Task: estimate the r2SCAN result for 197Au Mössbauer spectroscopy of half-Heusler GdAuPb.
Answer: QS(Au) -0.02 mm/s, principal EFG component Vzz at the Au site -0.17 ×10²¹ V/m² and Au quadrupolar asymmetry parameter ηQ 0.00

Task: estimate the r2SCAN result for the 197Au Mössbauer spectrum of NaAuF4 (I4/mcm).
Answer: QS(Au) -2.50 mm/s, principal EFG component Vzz at the Au site -23.6 ×10²¹ V/m² and Au quadrupolar asymmetry parameter ηQ 0.03